PBE run on Cs₂WBr₃I₃ (R3m, rhombohedral) (remark: doubtful: it includes the strain energy of another functional's geometry) finished: formation enthalpy = -0.98 eV atom⁻¹
r2SCAN run on HfTiO₄ (hafnium titanate) (I4̄m2, tetragonal), -1.2% biaxial strain in the (001) plane finished: conduction-band effective mass = 0.87 mₑ
PBEsol run on MnFe2Co2 (Fmmm), +1.5% biaxial strain in the (001) plane finished: magnetic moment = 2.04 μB/atom
LAK run on MgSnO₂ (Imma, orthorhombic) finished: conduction-band effective mass = 0.81 mₑ
r2SCAN run on Zn5S3Se2 (Cm), +3% uniaxial strain along [001] finished: conduction-band effective mass = 0.16 mₑ
PBE run on hexagonal close-packed palladium (remark: doubtful) finished: average Fermi velocity = 2.192 10⁵ m/s
PBEsol run on Al₃NP₂ (C222, orthorhombic), +2% uniaxial strain along [100] finished: energy relative to the unstrained structure = 2.283 meV per atom, σ (uniaxial, tension positive) = 2.308 GPa
PBEsol run on Fe2PCl, sheet, -1% uniaxial strain along a shortest lattice vector (remark: doubtful: the cells may differ in a second way, such as a distortion that only some of them made, so their differences needn't come from the stated change) finished: workfunction = 5.42 eV